Calculated properties

| Crystal | Space group | Case | Functional | Remark | Result |
|---|---|---|---|---|---|
| (O2)_i in a-GaZnO (Ga:Zn = 1:1) | - | mean over sites beside voids | HSE06 + transition-state theory with r2SCAN prefactors | a learned potential made the glass; not checked against measurements; it may sooner change its charge at most sites; a lower hop is often missed; one hop doesn't show how mobile it is | log10 rate of the lowest-barrier O2 diffusion hop, in s⁻¹, charge state 0, T = 100 °C -5.1; log10 rate of the lowest-barrier O2 diffusion hop, in s⁻¹, charge state 0, T = 250 °C -0.2; log10 rate of the lowest-barrier O2 diffusion hop, in s⁻¹, charge state 0, T = 400 °C 2.6 |
| Ru2Al3 | #139 | Os_{Al} defect, the lowest of the inequivalent sites, rich limits set by the pure elements or spontaneous vacancies, ignoring other compounds | optB86b-vdW on r2SCAN geometries | not checked against measurements | solution energy of Os under Ru-rich conditions, relative to bulk Os 1.47 eV; solution energy of Os under Al-rich conditions, relative to bulk Os 2.58 eV |
| B diffusion along the Rh(111)/O-terminated α-quartz SiO2(0001) coincidence interface | - | matched at 13:4 surface cells, rotated by 13.9°, SiO2 strained by -1.5% and -1.5% | GGA-PBEsol | the same calculation in r2SCAN missed its lab check; an idealized interface; metastable, as the host can rebuild around the defect; a path might leave an antisite behind; some host atoms leave their sites in the lowest form | B interstitial migration barrier along [-101] 1.10 eV; B interstitial migration barrier along [1-21] 1.10 eV |
| β-Si3N4 | - | Ag_{Si} defect, charge -1, spin 1, about Cs symmetry, nucleus: Ag with 4 N at 2.02 to 2.08 Å, part of the defect and with the most spin | DD-PBE0 on HSE06 geometries | transition-metal guests' couplings missed their lab check; the orbital term is left out, and may be large | ¹⁰⁷Ag dipolar hyperfine coupling T (A∥ = a_iso + 2T) -7.59 MHz |
| am-Ga2O3 | - | O atom (bonded to 3 Ga; 2.35 Å from the defect) at an O vacancy with one H 2.6 Å away (charge -1; as H on metal; the missing O was bonded to 4 Ga; the metals nearest to the vacant site are Ga at 1.5 Å, Ga at 1.8 Å, Ga at 2.3 Å, Ga at 2.3 Å and Ga at 3.3 Å) | r²SCAN | such values missed their lab check; a learned potential made the glass; metals trap two of the electrons | ¹⁷O NMR quadrupolar coupling parameter C_Q -4.54 MHz; electric-field-gradient (EFG) asymmetry η 0.76 |
| an O vacancy near the interface of amorphous SiO2 on monolayer MoS2 | - | 7.3 Å into the amorphous SiO2 from interface 2, at a site bonded to 2 Si | HSE06+D3(BJ) | one site in one model; this method missed its lab check | isotropic part of the 29Si hyperfine tensor at the atom with the largest spin, charge state +1 -1384.3 MHz |
| alpha-cristobalite SiO2 (101) surface carrying 4.9 × 10¹⁴ single silanols/cm² | - | band of the O-H stretch of OH bonded to B (one mode per cell) at the reacting site before the step B-O-H* + Hf(NMe2)4 → B-O-Hf(NMe2)3* + HNMe2 (earlier: BCl3 binds at O-H and loses Cl as HCl, then H2O replaces the grafted group's Cl with OH, releasing HCl (twice)), 1.6 nm² cell | GGA-PBEsol | - | mean bond length ⟨r⟩ of the stretching bonds 0.973 Å |
| a-In–Ga–Zn–O with cation ratio In:Ga:Zn = 4:1:1 | - | Ga atom (neighbours O at 1.80, 1.85 and 1.89 Å; H at 1.64 Å; nearest metal In at 3.36 Å; 1.64 Å from the defect) at interstitial H (charge -1; as H on metal; nearest metals Ga at 1.6 Å, In at 2.0 Å, In at 3.1 Å, In at 3.3 Å and In at 3.4 Å) | HSE06 on r2SCAN geometries | such values missed their lab check; a learned potential made the glass; usually not the lowest form at this charge; includes a lasting rearrangement of the glass; the sign means little, as η is near 1 | gallium-71 quadrupolar coupling C_Q 12.6 MHz; electric-field-gradient (EFG) asymmetry η 0.97 |